Ir₂SrGe₂ (I4/mmm), mobile holes (h⁺) / r2SCAN + SOC (remark: The undoped crystal's own electrons and holes change the coefficient by 10 μV/K or more up to 10²¹ per cm³ at 300 K, up to 10²¹ at 600 K and up to 10²¹ at 900 K, and the second set's often at heavier doping and lower temperature too. Those values, of which some even have their sign reversed, hang on the overlap, and on giving electrons and holes the same relaxation time. HSE06 gives these bands no gap) / Seebeck coefficient α for a doping density of 1e+18/cm³ at 600 K: -1 μV K⁻¹ / Seebeck coefficient α for a doping density of 1e+19/cm³ at 600 K: -1 μV K⁻¹ / Seebeck coefficient α for a doping density of 1e+20/cm³ at 600 K: -1 μV K⁻¹ / Seebeck coefficient α for a doping density of 1e+21/cm³ at 600 K: -1 μV K⁻¹
chalcopyrite CuBSe₂, mobile holes (h⁺) / r2SCAN + SOC / Seebeck coefficient α for a doping density of 1e+18/cm³ at 600 K: 582 μV K⁻¹ / Seebeck coefficient α for a doping density of 1e+19/cm³ at 600 K: 389 μV K⁻¹ / Seebeck coefficient α for a doping density of 1e+20/cm³ at 600 K: 224 μV K⁻¹ / Seebeck coefficient α for a doping density of 1e+21/cm³ at 600 K: 118 μV K⁻¹
ZnMg₂S₃ (Cc), T/K = 600 / r2SCAN / κph ∥ a: 6.1 W m-1 K-1 / κL,b: 5.4 W m-1 K-1 / κL,c: 6.2 W m-1 K-1
wurtz-stannite GaCd₂AgSe₄ / r2SCAN+rVV10 and r2SCAN / wavenumber of the most intense Raman band: 152 1/cm / percentage of the total Raman spectral area in the strongest line: 43 / scattering efficiency of the strongest Raman line: 1600 ×10⁻⁹ per cm per sr / total Raman scattering efficiency: 3700 ×10⁻⁹ per cm per sr / average electronic dielectric constant: 6.86